DFT results

compound & symmetry & functional & result \\
\hline
GeSbSe & C2/m & r²SCAN+rVV10 & shear elastic modulus 15.0 GPa; E 37.6 GPa; transverse contraction ratio 0.25; ρ$_{calc}$ 5.34 g/cm3; K 23.5 GPa; A$_U$ 2.1 \\
Cl$_8$PuRbTl$_2$ & P2/m & HSE06 & computed min. direct gap 0.43 eV \\